Computed values

Q: What does r²SCAN on HSE06 geometries give for the complex formed by N substituting for O and Cu substituting for Zn in ZnO (charge 0, spin 1, about C1 symmetry, nucleus: Zn with 3 O at 1.96 Å and 1 N at 2.06 Å, 3.16 Å from the atom with the most spin) (remark: the isotropic part lacks core polarization)?
A: The isotropic hyperfine coupling constant of ⁶⁷Zn is 0.25 MHz and the Zn-67 anisotropic HFCC A<sub>dip</sub> (A∥ = A<sub>iso</sub> + 2A_dip) is 3.52 MHz.

Q: What does r²SCAN on HSE06 geometries give for Co on Ga's site in InGaZnO4 [P2/m] (Ga and Zn ordered in rows, charge 0, spin 2, about Cs symmetry, nucleus: Zn with 4 O at 1.98 to 2.01 Å, 3.34 Å from the atom with the most spin, mean of 2 alike) (remark: the isotropic part lacks core polarization)?
A: The isotropic hyperfine coupling constant of ⁶⁷Zn is 1.08 MHz and the Zn-67 anisotropic HFCC A<sub>dip</sub> (A∥ = A<sub>iso</sub> + 2A_dip) is 0.37 MHz.